Q: What does PBEsol give for NaGaBr3 (C2/m) (remark: without LO-TO splitting)?
A: The highest Γ-point phonon frequency is 307 cm-1.

Task: estimate the SevenNet-0 (machine-learned potential) result for Ta4ZnC2S (P-6m2).
Answer: K_0 170 GPa

Task: estimate the AM05 result for ordered Mg0.5Zn1.5LaAl2 (P-4m2, No. 115).
Answer: mean atomic volume 20.3 Å^3/atom

Q: What does PET-OMat-S (machine-learned potential) give for MgHg2Sn2Se5 (R3m, No. 160)?
A: The lowest q = 0 optical phonon frequency ν_opt (minus sign if imaginary) is -37.94 cm-1.

Task: estimate the OFR2 result for Ti8CN (Fm-3m, No. 225).
Answer: DOS within ~0.4 eV of E_F 1.195 states/eV per atom and enthalpy of mixing ΔH_mix from the Pm-3m end members Ti4N and Ti4C -4.443 meV/atom

Q: What does HLE17 give for ordered BeHg2Te0.5Se2.5 (Cm, No. 8) (-4.5% isotropic strain within the (001) plane)?
A: The theoretical E_g is 0.68 eV.

Q: What does HSE06 give for HfZrTaN3 (C2/c, No. 15)?
A: The formation energy per atom is -1.52 eV per atom.

Task: estimate the PBEsol result for IrPdCuAl (F-43m, No. 216).
Answer: DOS within ~0.2 eV of E_F 0.377 states/eV per atom, Fermi velocity averaged over the Fermi surface 5.411 10⁵ m/s, arithmetic mean of the Voigt and Reuss shear moduli 79.35 GPa, isotropic Young's modulus in the Voigt–Reuss–Hill (VRH) scheme 212.2 GPa, single-crystal elastic constant C11 271.3 GPa and single-crystal elastic constant C12 190.3 GPa